[r2SCAN+rVV10] HBr-dosed m-WO3(001), initially clean, at an uptake of 2.8 HBr nm⁻², 1.08 nm^2 surface supercell (remark: from a provisional projection): mean Br-W ICOHP (added Br bonded to 1 W) = -3.67 eV, mean Br-W bond order ICOBI (added Br bonded to 1 W) = 0.69